DFT results

1. ScYO₃ in R3c, No. 161, -0.75% [0001] uniaxial strain: mBJ (remark: doubtful) conduction-band effective mass 2.34 m0
2. ordered Sn₀.₁Si₀.₄Ge₀.₅ in I4̄, No. 82, -0.8% [001] uniaxial strain: DFT (r2SCAN) conduction-band effective mass 0.27 m0
3. Rb₄ZnHgCl₈ in Pm, No. 6: DFT (r2SCAN) conduction-band effective mass 0.90 m0
4. Pb2HfTiO6 in Fm-3m, +2.4% uniaxial strain along [110]: LDA+U conduction-band effective mass 0.28 m0
5. InAl₅As₂Sb₄ in P3m1, No. 156: DFT (r2SCAN) conduction-band effective mass 0.10 m0
6. Ge2SnN4 in R3m: DFT (PBE) conduction-band effective mass 0.12 m0
7. Li₂TaNbO₆ in C2, No. 5, (100) plane strained biaxially by -1%: SCAN conduction-band effective mass 1.57 m0
8. Ba₃HfSn₂O₉ in P4/mmm, No. 123: DFT (PBEsol) conduction-band effective mass 0.25 m0
9. PbZnSeTe in R3m: DFT-LDA conduction-band effective mass 0.44 m0
10. laffittite (AgHgAsS₃): DFT (PBEsol) conduction-band effective mass 0.64 m0
11. CsCl-type CsBr in Pm3̄m, No. 221, at a pressure of 3 GPa: DFT-LDA conduction-band effective mass 0.39 m0
12. NaSbF6 in Fm-3m, +1.6% uniaxial strain along [110]: DFT (PBEsol) conduction-band effective mass 0.91 m0
13. Ag₃AsO₃ in R3c, No. 161, (0001) plane strained biaxially by +2%: AM05 conduction-band effective mass 1.46 m0
14. MoCrO6 in Amm2, +1.5% biaxial strain in the (001) plane, other dimensions held: LAK conduction-band effective mass 0.96 m0
15. CaSrSn2O6 in P4/mmm: TPSS conduction-band effective mass 0.22 m0
16. InNbC2 in P63mc: PBEsol+SOC conduction-band effective mass 0.47 m0